First-principles data

r²SCAN run on tetragonal Au4 Hf1 Ti1 in #123 finished: magnetic moment per atom = 0.10 μB/atom
r²SCAN run on triclinic N2 O1 Ti2 in #1 finished: E_hull = 61 meV atom⁻¹, atomisation energy per atom = 6.49 eV per atom, ρ = 4.43 g cm⁻³
r²SCAN run on rhombohedral La1 Pd1 Pt1 Zn1 in #160 finished: wavelength of the reflectance dip = 540 nm, dip reflectivity R_dip = 39 %
r2SCAN+rVV10 run on cubic I6 K1 Rb2 Sc1 in #225 finished: E_hull = 69 meV atom⁻¹, atomisation energy per atom = 3.10 eV per atom, ρ = 3.70 g cm⁻³, formation energy per atom including spin-orbit coupling = -1.528 eV per atom
r2SCAN+U run on monoclinic Ce1 Fe2 O6 Ti1 in #14 finished: average Bader volume of Ce = 15.4 Å^3, average Bader volume of Fe = 10.1 Å^3, average Bader volume of Ti = 6.8 Å^3, average Bader volume of O = 12.2 Å^3
r²SCAN run on orthorhombic YAl₂CmO₆ in #44 finished: m_e* = 4.10 m0
HSE06 run on monoclinic Ce1 F7 Zr1 in #4 finished: theoretical band gap = 4.44 eV
HSE06 run on monoclinic Cl2 F2 Ni1 Tl2 in #12 finished: largest absolute integrated magnetization in any Ni atomic sphere = 1.68 μ_B